Computed values

Formula; Space group; System; Functional; Remark; Result
2H-moly disulfide; -; Si in an interstitial position; r2SCAN+rVV10; this charge state isn't settled; Q_Bader(Si), q = 0 1.45 e
zinc-blende ZnSe; F-43m; interstitial Si; DFT (r2SCAN); -; "Q_Bader(Si), q = +2 0.62 e; Q_Bader(Si), q = +1 0.52 e; Q_Bader(Si), q = 0 0.64 e; Q_Bader(Si), q = -1 0.24 e"
wurtzite gallium mononitride; -; Si-on-N substitution; DFT (r2SCAN); may be far off, from a poor partition; "Q_Bader(Si), q = +5 1.77 e; Q_Bader(Si), q = +2 -0.11 e; Q_Bader(Si), q = +1 -0.24 e; Q_Bader(Si), q = 0 -0.28 e; Q_Bader(Si), q = -1 0.25 e"
rhombohedral yttrium oxide fluoride; R-3m, no. 166; Si-on-Y substitution; DFT (r2SCAN); -; "Q_Bader(Si), q = +1 3.28 e; Q_Bader(Si), q = -1 1.69 e"